[r2SCAN meta-GGA] TiTa2W3 (P4/mmm): ρλ along the c-axis = 7.039 10⁻¹⁶ Ω m²
[HSE06 hybrid DFT] CdPbSrO₂ICl (Cm): mean atomic volume = 25.0 Å³ per atom
[BEEF-vdW] Sc3BiSbTe (C2/c): electronic DOS in a window of about ±0.4 eV centered on the Fermi energy = 0.531 states/eV per atom, formation energy referenced to the Immm phases of Sc₃Sb₂Te and Sc₃Bi₂Te = 0.306 meV per atom
[DFT (PBEsol)] Al₂Mo₃V₃C₄ (P3m1), keeping the Ta₃Mo₃Al₂C₄ lattice: calculated electronic band gap = 0.00 eV
[r2SCAN meta-GGA] V₃NbTa (Cm): mean atomic volume = 15.3 Å³ per atom
[HSE06 hybrid DFT] Ga₃In₂P₂As₃ (Imm2): calculated direct gap Eg,dir = 1.098 eV
[DFT (PBEsol)] Y₂MgB₆ (P6/mmm): electronic DOS in a window of about ±0.2 eV centered on the Fermi energy = 0.369 states/eV per atom, Voigt–Reuss–Hill shear modulus = 145.8 GPa, Hill Young's modulus EH = 337.1 GPa, C11 = 384.1 GPa, C12 = 57.53 GPa, C13 = 65.04 GPa
[DFT-LDA] TiGe (Cmcm) (remark: doubtful: it includes the strain energy of another functional's geometry): formation energy from the elements = -0.69 eV atom⁻¹
[WC] PbCaTe₂ (P4/mmm), keeping the CaSnTe₂ lattice: calculated electronic band gap = 0.95 eV
[DFT (PBEsol)] Mn₂CSb (P6₃/mmc): C44 = -5.05 GPa, maximum atom-resolved spin moment = 1.959 μ_B
[r²SCAN+rVV10] Co₃Fe₆SiGe₂ (C2/m): electronic DOS in a window of about ±0.4 eV centered on the Fermi energy = 0.683 states/eV per atom, degree of spin polarisation around EF = -41.20 %, maximum atom-resolved spin moment = 2.831 μ_B, formation energy referenced to the P4/mmm phases of Fe₂CoGe and Fe₂CoSi = 5.434 meV per atom
[MS0] AlTaMg₂B₈ (P6/mmm): electronic DOS in a window of about ±0.4 eV centered on the Fermi energy = 0.138 states/eV per atom
[DFT (PBEsol)] HfSr₂O₄ (Pbam): low-frequency dielectric constant = 22.8
[optB88-vdW] Ta2MoNi (P4/mmm) (remark: doubtful: it includes the strain energy of another functional's geometry): formation energy from the elements = -0.16 eV atom⁻¹
[DFT (PBEsol)] SnLa₂CaO₆ (R3): hole effective mass mh* harmonically averaged over directions = 1.477 m0, Voigt–Reuss–Hill shear modulus = 52.73 GPa, Hill Young's modulus EH = 135.7 GPa, C11 = 227.8 GPa, C12 = 113.8 GPa
[LAK] MoPt (Pmma), -0.5% uniaxial strain along [001]: mean atomic volume = 15.6 Å³ per atom